Computed values

According to r²SCAN, NaLiHg2I6 (Cm, No. 8) has a lowest zone-center optical phonon frequency (negative if imaginary) of 11.68 1/cm, an ε_∞ (isotropic average) of 4.488 and a n_∞ (orientational average) of 2.118. At the PBEsol level, Li5HF4 (R-3m, No. 166) (+3% biaxial strain in (0001), no Poisson relaxation) shows a lowest zone-center optical phonon frequency (negative if imaginary) of 102.0 1/cm, an ε_∞ (isotropic average) of 2.362, a n_∞ (orientational average) of 1.537 and a n_e − n_o of -0.053. At the PBEsol+D3 level, LaAgOSe (P4/nmm, No. 129) (+2% axial strain in the [001] direction) shows a lowest zone-center optical phonon frequency (negative if imaginary) of 57.57 1/cm. According to PET-OMat-S (machine-learned potential), YCu2Si2 (I4/mmm, No. 139) has a lowest zone-center optical phonon frequency (negative if imaginary) of 117.8 1/cm. According to PBEsol, Zn3CdSn8 (Pm-3m) (remark: doubtful: differences from other cells or methods may come from unequal k-meshes, smearings or other settings) has a lowest zone-center optical phonon frequency (negative if imaginary) of 46.08 1/cm. At the HSE06 level, PdAlSb (F-43m, No. 216) (fixed NiAlSb cell) shows a lowest zone-center optical phonon frequency (negative if imaginary) of 227.1 1/cm. According to PBEsol, Al5C3N (P63mc, No. 186) has a lowest zone-center optical phonon frequency (negative if imaginary) of 80.50 1/cm, an ε_∞ (isotropic average) of 7.266 and a n_∞ (orientational average) of 2.696. According to PBEsol, Sr2Pd3Ge (R-3m, No. 166) has a lowest zone-center optical phonon frequency (negative if imaginary) of 86.43 1/cm.